Formula; Space group; Theory; Softest optical mode frequency at q = 0 (negative if unstable) [1/cm]
TlBiS2 (thallium bismuth sulfide); R-3m, No. 166; PET-OMat-S (machine-learned potential); 37.24